SiH2Cl2 adsorbed on the Co/Si termination of CoSi(100) / detailed balance with unit sticking on RPBE//rev-vdW-DF2 (remark: the same calculation in rev-vdW-DF2 missed its lab check on binding energies; some starts fell apart, so it may be short-lived) / log10 k_des(200 °C) in s⁻¹ 9.8 / log10 k_des(300 °C) in s⁻¹ 11.0 / log10 k_des(400 °C) in s⁻¹ 11.8
P42/nmc tetragonal ZrO2, La on 12.5% of cation sites, compensating O vacancies on 3.12% of O sites, cell and ions relaxed to zero stress, single Zr28La4O62 SQS cell / HSE06 on r2SCAN+rVV10 geometries (remark: not checked against measurements) / computed band-gap energy (counting any defect levels) 5.45 eV
gaseous tris(dimethylamino)(methyl)silane (SiMe(NMe2)3), C atom (bonded to 3 H and N; one of 6 alike), free molecule / RPBE ΔSCF on r2SCAN+rVV10 geometries / binding energy Eb of the carbon 1s level with respect to the vacuum level on a scale anchored to one measured peak 290.97 eV / XPS chemical shift of C 1s vs. C bonded to 4 H in CH4(g) 0.13 eV
zinc blende gallium monophosphide (F-43m), oxygen-on-phosphorus substitution, N↑ − N↓ equivalent to 0 μB at q = +1 and 1 μB at q = 0 / r2SCAN + one-dimensional multiphonon theory with HSE06 coupling (remark: this level is far from its measurements; from an extrapolated curve; other routes probably dominate; such values missed their lab check badly, and real capture can be far faster) / hole-capture cross section of the 0 charge state at 300 K, direct multiphonon process 1.7e-19 cm²
cubic ruthenium monoaluminide (Pm-3m), lithium-on-ruthenium substitution / optB86b-vdW on r2SCAN geometries (remark: not checked against measurements) / solution energy of Li relative to bulk Li and bulk Ru 0.52 eV
monoclinic hafnium(IV) oxide (P21/c), silicon-on-hafnium substitution, charge +1, spin 1/2, about C1 symmetry, nucleus: O with 3 Hf at 2.07 to 2.15 Å, 4.2 Å from the atom with the most spin / hybrid DFT (HSE06) / ¹⁷O Fermi contact term -4.15 MHz / ¹⁷O anisotropic hfi parameter (A∥ − a)/2 -2.11 MHz / ¹⁷O quadrupolar coupling constant CQ -1.11 MHz / electric field gradient asymmetry parameter 0.43 / spin-up minus spin-down electron count in the atom's Voronoi cell 0.011 electrons / s contribution to the site's PAW-sphere spin magnetisation 0.001 electrons
reactant complex of the gas-phase abstraction Ta((CH3)3CN)(N(CH3)2)3 + H → Ta(CH3C(CH2)(CH3)N)(N(CH3)2)3 + H2, in the doublet electronic state / ωB97M-V//ωB97X-D3(BJ) (remark: not checked against measurements) / H(298 K) − ΣH(free reactants, 298 K) -30.1 kJ/mol
diamond cubic elemental silicon (Fd-3m), nitrogen in an interstitial position neighboring arsenic on a lattice site, charge 0, Cs symmetry, local vibrational mode: the highest of 3 / DFT (r2SCAN) / harmonic wavenumber shift Δν for ¹⁵N-for-¹⁴N substitution at the defect's nitrogen atom -27.1 cm-1
reaction H2* → 2 H* on Ru(0001) precovered with 1.3 dmbd per nm², 1.59 nm² cell, dmbd: 2,3-dimethylbutadiene / r2SCAN+rVV10//rev-vdW-DF2 (remark: not checked against measurements) / reaction energy with each species adsorbed separately -0.71 eV
alpha-aluminum(III) oxide (R-3c), magnesium-on-aluminum substitution neighboring a carbon-on-aluminum substitution, C1 geometry, q = 0 / HSE06 at r2SCAN's lattice / average distance between the defect C atom and 3 neighboring O atoms 1.289 Å
isolated neutral Si–Hg diatomic system, lowest-energy state found, with respect to the isolated atoms / scalar-relativistic MP2 (remark: not checked against measurements) / pair interaction energy at an interatomic distance of 0.5 Å 1624.9 eV / pair interaction energy at an interatomic distance of 0.6 Å 908.8 eV / pair interaction energy at an interatomic distance of 0.7 Å 545.5 eV / pair interaction energy at an interatomic distance of 0.8 Å 342.0 eV / pair interaction energy at an interatomic distance of 0.9 Å 214.9 eV / pair interaction energy at an interatomic distance of 1 Å 134.7 eV
orthorhombic Cs2 Cu5 Se4 (Cmcm), at the r2SCAN equilibrium geometry, lattice constants ordered a < c < b / LAK / resistivity–mean free path product for transport along a, constant-λ approximation 19.6 ×10⁻¹⁶ Ω m² / ρ₀λ product along b (constant mean free path approximation) 667 ×10⁻¹⁶ Ω m² / resistivity–mean free path product for transport along c, constant-λ approximation 170 ×10⁻¹⁶ Ω m² / resistivity × mean free path (constant MFP, based on direction-averaged conductivity) 51.3 ×10⁻¹⁶ Ω m²
a Ge dangling bond (backed by two Ge and one Si) near the interface of SiO2 on relaxed Si0.25Ge0.75(001), 0.5 Å into the Si0.25Ge0.75 from interface 2, total charge 0, reaction: Ge-H → bare Ge + H in a nearby bond / HISS + transition-state theory with a kT/h prefactor (remark: one path at one site in one model; the same calculation in HSE06 missed its lab check) / common logarithm of the forward rate coefficient in s⁻¹, with zero-point correction, at 125 °C -20.3 / common logarithm of the forward rate coefficient in s⁻¹, with zero-point correction, at 400 °C -6.5
β-Si3N4 (P63/m), C on Si's site next to P on Si's site, charge 0, spin 1/2, about C1 symmetry, nucleus: Si with 4 N at 1.72 to 1.76 Å, 2.73 Å from the atom with the most spin / r2SCAN on HSE06 geometries / spin-up minus spin-down electron count in the atom's Voronoi cell 0.015 electrons
gas-phase dissociation Fe(OH)(Me-amd)⁻ (rearranged) → Fe(OH) + Me-amd⁻, Me-amd: N,N'-dimethylacetamidinato / ωB97M-V//ωB97X-D3(BJ) (remark: not checked against measurements; a ground state's spin is unsure) / dissociation energy (T = 0 K) 2.73 eV
one Ta atom on free-standing monolayer h-BN with a single B vacancy whose 3 rim atoms are replaced by O, where it lands / r2SCAN+rVV10 / net Bader charge of Ta 0.66 e / Hirshfeld spin moment of Ta 2.66 μB / net spin moment 3 μB / shortest Ta-O distance 2.21 Å / shortest Ta-B distance 2.32 Å
a-InGaO (In:Ga = 1:1), O atom (neighbours Ga at 1.89 Å (which has 4 O), In at 2.08 Å (4 O), In at 2.18 Å (5 O); 2.12 Å from the defect) at an O vacancy (charge +2; the missing O was bonded to 2 In and 1 Ga; nearest metals In at 2.2 Å, In at 2.4 Å, Ga at 2.8 Å, Ga at 3.1 Å and Ga at 3.4 Å), smeared by 1 eV, energy axis anchored to the peak position measured for ZnO / r2SCAN with half a core hole (remark: not checked against measurements; a learned potential made the glass; includes a lasting rearrangement of the glass) / peak absorption cross section at the oxygen K edge (1st peak out of 6) 1.07 Mb / σ_peak (O K-edge, 2nd of 6 peaks) 0.86 Mb / O K-edge absorption cross section at the 3rd of 6 peaks 0.85 Mb / photoabsorption cross-section σ at O K-edge peak 4 of 6 0.75 Mb / photoabsorption cross-section σ at O K-edge peak 5 of 6 0.57 Mb / photoabsorption cross-section σ at O K-edge peak 6 of 6 0.41 Mb
amorphous oxide with a metal composition of In:Ga:Zn = 5:1:3, Ga atom (bonded to 4 O; 2.61 Å from the defect) at an O vacancy holding two H (charge 0; as two H on metals; the missing O was bonded to 3 In and 1 Ga; nearest metals Ga at 1.9 Å, In at 2.3 Å, In at 2.3 Å, In at 2.4 Å and In at 3.5 Å) / DFT (r2SCAN) (remark: such values missed their lab check; a learned potential made the glass) / C_Q(⁷¹Ga) 15.4 MHz / quadrupolar asymmetry parameter ηQ 0.13
F/AlN(0001) at θ = 0.75 F per surface Al, surface Al atom (bonded to 3 N, and to Cl of the adsorbate; 1.7 Å below the adsorbate-free surface's top heavy atom) beside reacted HCl (split into Cl (on Al) and H (on F)), coverage = 1.00/nm2 / r2SCAN+rVV10 (remark: the slab has an unscreened polarization field; other products may be lower) / Al-N bond length (min) 1.87 Å / max. Al-N bond distance 1.90 Å / substrate–adsorbate bond distance d(Al–Cl) 2.21 Å
gaseous TiCl3(OSiH3)⁺, doublet, cation of: trichloro(siloxo)titanium / ωB97X-D3(BJ) (remark: the ion is at best metastable) / length of the shortest bond between central Ti and ligand Cl 2.125 Å / longest center-to-ligand Ti–Cl distance 2.266 Å / d(Ti–O) 1.687 Å / Cl-Ti-Cl bond angle (min.) 72 degrees / widest Cl–Ti–Cl angle 118 degrees / smallest chlorine–titanium–oxygen angle 113 degrees
cubic yttrium sesquioxide, hydrogen in an interstitial position neighboring hydrogen in an interstitial position, charge 0, atom: Y with 6 O at 2.18 to 2.64 Å, 3.6 Å from the defect / r2SCAN ΔSCF (remark: such values missed their lab check, which had only other elements) / Y 3d XPS chemical shift vs. the equivalent site in the defect-free crystal 0.37 eV / Y 3d core-level binding energy shift relative to the average over Y sites in the perfect crystal 0.34 eV / initial-state contribution to the Y 3d core-level shift relative to the same site in the perfect crystal 0.37 eV / final-state contribution to the Y 3d core-level shift relative to the same site in the perfect crystal 0.00 eV
GaN (P63mc), Ge on Ga's site at the threading edge (a-type) dislocation, Burgers vector 1/3⟨11-20⟩, line along [0001], glide plane (1-100), core structure: 5/7 ring, one defect per 10.4 Å of line / DFT (r2SCAN) (remark: this method missed its lab check in Si) / segregation energy to the dislocation with EF at VBM + 1.14 eV, sign chosen so that positive means attraction 0.83 eV / segregation energy to the dislocation with EF at VBM + 1.99 eV, sign chosen so that positive means attraction 1.77 eV
unsupported 6-cation-layer (001) slab cleaved from ferroelectric o-ZrO2 (Pca21), polar along c, 1 O removed from each face per 27 Å² cell and 2 Cl added per O removed, polarity labels refer to the as-cut slab / r2SCAN on r2SCAN+rVV10 geometries (remark: not checked against measurements) / energy of the uncleaved crystal above the bulk monoclinic phase (space group P21/c) 50.0 meV per cation
Mo(110)-(2×1) with 0.5 ML of O in threefold hollow sites, surface Mo atom (bonded to O and 10 Mo, and to F of the adsorbate; 1.1 Å below the adsorbate-free surface's top heavy atom) beside intact adsorbed SiF4, coverage = 0.89/nm2 / r2SCAN+rVV10 (remark: partly dissociated, with a bond stretched by over 18%; at best metastable, as a reacted form is lower) / Mo–O bond length 2.20 Å / minimum Mo–Mo bond length 2.56 Å / max. Mo-Mo bond distance 3.27 Å / substrate–adsorbate bond distance d(Mo–F) 2.10 Å
reaction N2* → 2 N* on Si-terminated TiSi(210) (axes b < c < a) / harmonic transition-state theory on r2SCAN+rVV10//rev-vdW-DF2 (remark: the same calculation in rev-vdW-DF2 missed its lab check on barriers) / lg(k_fwd/s⁻¹) at 200 °C 2.4 / lg(k_fwd/s⁻¹) at 300 °C 3.9 / lg(k_fwd/s⁻¹) at 400 °C 5.0 / common logarithm of the rate constant of the back reaction in s⁻¹ per site, at 300 °C and unit coverages -11.1 / log10 of the reaction probability per gas-surface collision at 300 °C -5.5
anatase cell of 8 TiO2 units with 4 Sc and 4 Ta occupying Ti positions, lowest-energy arrangement identified, zero stress, space group P2/c / r2SCAN+rVV10 (remark: not checked against measurements) / average Sc bond length 2.088 Å / smallest nearest-neighbor distance around Sc 2.066 Å / effective coordination number of Sc 6 / maximum displacement of scandium atoms from their ideal sites 0.00 Å / average Ta bond length 1.980 Å / smallest nearest-neighbor distance around Ta 1.916 Å
clean p(2×2)-reconstructed Ge(100) surface with asymmetric (buckled) dimers after uptake of 3.1 HF/nm², 1.28 nm² surface cell / RPBE//r2SCAN+rVV10 (remark: r2SCAN+rVV10 missed its lab check on level shifts) / ΔV_vac relative to the unmodified surface, referenced to the bulk-like potential in the slab interior 1.04 eV
amorphous In-Ga oxide (In:Ga = 2:1), O atom (bonded to 3 In and 1 Ga; 2.84 Å from the defect) at an O vacancy holding one H (charge +1; as H on metal; the missing O was bonded to 2 In and 1 Ga; nearest metals In at 2.0 Å, In at 2.1 Å, Ga at 2.8 Å, In at 3.1 Å and Ga at 3.2 Å) / HSE06 on r2SCAN geometries (remark: such values missed their lab check; a learned potential made the glass; includes a lasting rearrangement of the glass) / electric quadrupole coupling constant C_Q of the O-17 nucleus 2.45 MHz
gas-phase dissociative ionization e⁻ + SiH2(NMe2) → SiH2⁺ + NMe2 + 2 e⁻ / r2SCAN-D4//ωB97X-D3(BJ) (remark: not checked against measurements) / reaction threshold energy from thermochemistry at 0 K 11.97 eV
a-GaZnO (Ga:Zn = 1:5), H atom (neighbours Ga at 1.62 Å (which has 3 O), Zn at 1.79 Å (3 O); nearest O at 2.75 and 2.77 Å; H at 1.86 Å) at an O vacancy holding two H (charge +2; as one H on metal and a hydroxyl; the missing O was bonded to 2 Ga and 1 Zn; nearest metals Ga at 1.4 Å, Zn at 1.9 Å, Ga at 2.3 Å, Zn at 3.6 Å and Zn at 3.6 Å) / LAK on r2SCAN geometries (remark: such values missed their lab check, which had only other elements; a learned potential made the glass; includes a lasting rearrangement of the glass) / ²H NMR quadrupolar coupling parameter C_Q 0.075 MHz / quadrupolar asymmetry parameter ηQ 0.35
the reaction CHCCHC* → CHCCC* + H* on Al-terminated θ-CuAl2(001) / rev-vdW-DF2 (remark: not checked against measurements; the surface itself rearranges) / reaction energy with each species adsorbed separately 0.23 eV
(0001)-oriented 4H-SiC whose topmost Si atoms each carry one chemisorbed H, aniline adsorbed, 10 Pa gas pressure, 0.98 nm² cell / transition-state theory on HSE06-D3(BJ)//r2SCAN+rVV10 (remark: not checked against measurements; on the hexagonally stacked one of this polytype's two terraces) / lg θeq for molecular adsorption at 250 °C, with no reactions considered -7.4